SrS2O7 (space group P-1) by r2SCAN => ratio of bulk to shear moduli (K/G) 2.03, longitudinal speed of sound 3.10 km/s, transverse elastic wave velocity vt 1.69 km/s, Debye-averaged speed of sound 1.88 km/s, θ_Debye 210 K, amorphous limit of the lattice thermal conductivity 0.51 W/(m K)